Computed values

We ran r²SCAN on Sc2Si2O7 (P-1) and found that its highest Γ-point phonon frequency without LO–TO splitting is 1080 cm^-1, its Raman scattering efficiency of the strongest peak in the 120–400 cm⁻¹ range is 19.9 10⁻⁹ per cm and steradian, its area of the dominant Raman band in the 120–400 cm⁻¹ window normalised to the whole-spectrum area is 6 % and its differential Raman cross-section per unit volume summed over all non-LO lines between 120 and 400 cm⁻¹ is 183.2 10⁻⁹ per cm and steradian.